{"compound": "ZrTaC", "space_group": "No. 160", "method": "RPBE", "density of states N(E) averaged over approximately EF ± 0.2 eV [states/eV per atom]": 0.647, "average electron speed at the Fermi level [10⁵ m/s]": 3.959}
{"compound": "L12 TiZn3", "method": "DFT (PBEsol)", "density of states N(E) averaged over approximately EF ± 0.2 eV [states/eV per atom]": 0.769, "average electron speed at the Fermi level [10⁵ m/s]": 3.657, "polycrystalline shear modulus in the Voigt-Reuss-Hill approximation [GPa]": 49.36, "VRH-averaged elastic modulus E [GPa]": 129.4, "elastic constant C11 [GPa]": 142.5, "elastic constant C12 [GPa]": 99.47}